At the HLE17 level, SnHg₅S₃TeSe₂ (Cm) shows a density of electronic states g(E) within roughly 0.4 eV on either side of the Fermi level of 0.194 states/eV per atom.
At the hybrid DFT (HSE06) level, Ag₂InSbSe₄ (Cmme) shows a density of electronic states g(E) within roughly 0.4 eV on either side of the Fermi level of 0.148 states/eV per atom.
At the vdW-DF3-opt1 level, Hf3Co2Ni2Si5 (Pmm2) shows a density of electronic states g(E) within roughly 0.4 eV on either side of the Fermi level of 0.585 states/eV per atom.
According to DFT (r2SCAN), Ti8V3CrIr4 (Pm-3m) has a density of electronic states g(E) within roughly 0.4 eV on either side of the Fermi level of 0.607 states/eV per atom, a DOS spin polarization near E_F of -68.50 % and a largest atomic spin magnetic moment of 1.984 Bohr magnetons.
According to DFT-PBEsol, TaNbMo₁₄ (Cmmm) has a density of electronic states g(E) within roughly 0.4 eV on either side of the Fermi level of 0.577 states/eV per atom.
At the DFT (LDA) level, CaPd5AlGa (Cmmm) shows a density of electronic states g(E) within roughly 0.4 eV on either side of the Fermi level of 0.346 states/eV per atom.
At the DFT (r2SCAN) level, VSnS3Se (Ima2) (-2% biaxial strain in the (001) plane) shows a density of electronic states g(E) within roughly 0.4 eV on either side of the Fermi level of 0.460 states/eV per atom, a DOS spin polarization near E_F of 72.30 %, a largest atomic spin magnetic moment of 1.200 Bohr magnetons, an E_strain of 4.341 meV/atom and an average in-plane stress (tensile positive) of -1.529 GPa.
According to AM05, Cr3FeCo4 (I4/mmm) (remark: doubtful) has a density of electronic states g(E) within roughly 0.4 eV on either side of the Fermi level of 1.107 states/eV per atom and a largest atomic spin magnetic moment of 1.737 Bohr magnetons.
According to vdW-DF3-opt1, Sc₃Ni₂Cu (P3̄m1) ((0001) biaxial strain, ε = -1.6%) has a density of electronic states g(E) within roughly 0.4 eV on either side of the Fermi level of 0.720 states/eV per atom.
According to DFT-PBEsol, Ti₈SiGeC₄S₂ (Imm2) (4 GPa) has a density of electronic states g(E) within roughly 0.4 eV on either side of the Fermi level of 0.335 states/eV per atom.
At the r2SCAN+SOC level, Hf₃Ta₄TiSi₄ (Amm2) ((001) biaxial strain, ε = -1%) shows a density of electronic states g(E) within roughly 0.4 eV on either side of the Fermi level of 0.506 states/eV per atom.
At the GFN1-xTB (tight binding) level, ZrTaMo2S8 (Pmm2) (+1% biaxial strain in the (010) plane) (remark: doubtful: it relaxed to a cell whose proportions differ from the given one's by over 8%) shows a density of electronic states g(E) within roughly 0.4 eV on either side of the Fermi level of 0.609 states/eV per atom, an E_strain of 2.003 meV/atom and an average in-plane stress (tensile positive) of 1.670 GPa.
At the hybrid DFT (HSE06) level, Y4Ir7Pb6 (Im-3m) shows a density of electronic states g(E) within roughly 0.4 eV on either side of the Fermi level of 0.295 states/eV per atom.
At the DFT (r2SCAN) level, UCo3 (R-3m) (+4.5% biaxial strain in the (0001) plane, other dimensions held) (remark: doubtful) shows a density of electronic states g(E) within roughly 0.4 eV on either side of the Fermi level of 1.360 states/eV per atom, a DOS spin polarization near E_F of -63.22 %, a largest atomic spin magnetic moment of 2.322 Bohr magnetons, an E_strain of -98.45 meV/atom and an average in-plane stress (tensile positive) of 5.782 GPa.
At the DFT (LDA) level, Cr₃MnSe₈ (R3̄m) shows a density of electronic states g(E) within roughly 0.4 eV on either side of the Fermi level of 0.575 states/eV per atom, a DOS spin polarization near E_F of 63.69 % and a largest atomic spin magnetic moment of 2.907 Bohr magnetons.
At the DFT-PBEsol level, Cr₃SnO₈ (P2) shows a density of electronic states g(E) within roughly 0.4 eV on either side of the Fermi level of 0.441 states/eV per atom, a DOS spin polarization near E_F of 99.26 % and a largest atomic spin magnetic moment of 2.149 Bohr magnetons.